## Mo5Ge3 (space group I4/mcm), -1.5% uniaxial strain along [001]
HISS results
electronic DOS in a window of about ±0.4 eV centered on the Fermi energy: 0.458 states/eV per atom

## tin disulfide (space group No. 166), -2.4% [11̄00] uniaxial strain
HSE06+D3 results
lattice parameter c: 18.59 Å
crystal density: 4.325 g/cm^3
⟨dNN⟩: 2.525 Å
shortest S–neighbor distance in the first coordination shell: 2.525 Å
maximum first-shell bond length around sulfur: 2.561 Å
mean lateral strain ε_lat: 0.621 %
expt.: unstrained SnS2 (berndtite (beta), P-3m1): density 4.46 g/cm³

## aluminum antimonide (space group No. 8)
HSE results
remark: doubtful: it includes the strain energy of another functional's geometry
ΔHf: 0.1 eV atom⁻¹
expt.: AlSb (F-43m): formation enthalpy -0.26 eV/atom

## RuF₂I₂ (space group No. 65)
rVV10 results
remark: not the ground state
bulk modulus K: 34 GPa